Calculated properties

AgCsO [I4/mmm] was studied in PET-OMAD-S (machine-learned potential), where its C44 equals 5.91 GPa, its Poisson's ratio (Voigt–Reuss–Hill average) equals 0.333, its longitudinal acoustic velocity (polycrystalline average) equals 2.692 km s⁻¹, its S-wave velocity of the polycrystalline material equals 1.347 km s⁻¹ and its Debye temperature from elastic constants equals 151.6 K.
Fe6In2N [Fm-3m] was studied in MACE-MPA-0 (machine-learned potential) (remark: without LO-TO splitting), where its highest optical phonon frequency at Γ equals 357 1/cm.